First-principles data

amorphous HfO2 bearing 6.7 OH groups per square nanometer, surface O atom (bonded to H and Hf, and to Si of the adsorbate; donating an H bond to Cl; 0.1 Å below the adsorbate-free surface's top heavy atom; one of 2 alike) beside intact adsorbed Si2Cl6, coverage 0.84 per nm² | r²SCAN ΔSCF on r²SCAN+rVV10 geometries (remark: its lab check passed, but had no case like this; one small patch, and a learned potential made the glass; at best metastable, as a reacted form is lower) | O 1s binding energy (referenced to the vacuum level of the adsorbate-free surface, calibrated to one measured line): 536.75 eV | ΔBE(O 1s) vs. the substrate peak: 2.41 eV | initial-state component of the O 1s binding energy shift with respect to the substrate line: 1.34 eV | screening component of the substrate-referenced oxygen 1s binding-energy shift: 1.07 eV
amorphous Al2O3 bearing 7.2 OH groups per square nanometer, O atom (bonded to C and Ti, and to Al of the surface; O-C 1.45 Å, O-Ti 1.95 Å, O-surface Al 1.84 Å) of intact adsorbed Ti(OiPr)4, coverage 0.45 per nm² | HSE06 ΔSCF on r²SCAN+rVV10 geometries (remark: its lab check passed, but had no case like this; one small patch, and a learned potential made the glass; the surface is metastable, as it has a lower form; a bond of the surface opens) | O 1s binding energy (referenced to the vacuum level of the adsorbate-free surface, calibrated to one measured line): 537.46 eV | ΔBE(O 1s) vs. the substrate peak: 1.47 eV